beta-Si3N4 [P63/m], P on N's site, charge +2, on the N site with 3 Si at 1.73 Å, atom: Si with 3 N at 1.69 to 1.71 Å and 1 P at 2.19 Å, 2.2 Å from the defect; r²SCAN; net Bader charge on Si in the ground state 2.98 e; Bader charge difference Δq of Si (defective minus pristine crystal) -0.10 e
dried amorphous SiO2, with strained, exposed Si and 1.4 free OH per nm², surface Si atom (bonded to 4 O, and to C of the adsorbate; 1.5 Å below the adsorbate-free surface's top heavy atom) beside intact adsorbed pyrrole, coverage 0.69 per nm²; r2SCAN on r2SCAN+rVV10 geometries (remark: one small patch, and a learned potential made the glass; the surface is metastable, as it has a lower form); net Bader charge of the silicon atom in the ground state 3.15 e; q_Bader(Si) with the core hole (hole charge included) 2.99 e
bare Si(100), with buckled dimers (p(2×2)), surface Si atom (bonded to 3 Si, and to Cl of the adsorbate; 0.3 Å below the adsorbate-free surface's top heavy atom) beside reacted HCl (split into Cl (on Si) and H (on Si)), coverage 0.85 per nm²; r2SCAN on r2SCAN+rVV10 geometries (remark: other products may be lower); net Bader charge of the silicon atom in the ground state 0.68 e; q_Bader(Si) with the core hole (hole charge included) -0.52 e
clean CoSi₂(111) with the surface stacking sequence Si/Co/Si, surface Si atom (bonded to 3 Co and 2 Si, and to Cl and Zr of the adsorbate; level with the adsorbate-free surface's top heavy atom; one of 2 alike) beside intact adsorbed ZrCl4, surface coverage 0.91 nm⁻²; r2SCAN on r2SCAN+rVV10 geometries (remark: at best metastable, as a reacted form is lower); net Bader charge of the silicon atom in the ground state 0.74 e; q_Bader(Si) with the core hole (hole charge included) -0.18 e